1. Ag2Al in P4/nmm: HSE06 (remark: doubtful: it includes the strain energy of another functional's geometry) E_f 0.01 eV atom⁻¹